{"formula": "bct carbon", "sg": "#139", "case": "neutral point defect C_i, 32-atom cell", "xc": "LDA", "maximum host-atom displacement Δr_max [Å]": 0.628}
{"formula": "(0001)-oriented C40 tantalum digermanide surface", "case": "4.5 Å film", "xc": "rVV10", "D(E) averaged from about 0.2 eV below to about 0.2 eV above EF [states/eV per atom]": 0.652}
{"formula": "AgLiS", "sg": "Cmcm", "xc": "GGA-PBE", "formation energy from the elements [eV atom⁻¹]": -0.66}
{"formula": "As2S3", "sg": "C2/m", "xc": "r²SCAN+rVV10", "highest zone-center phonon frequency of the computed cell [cm^-1]": 354.5}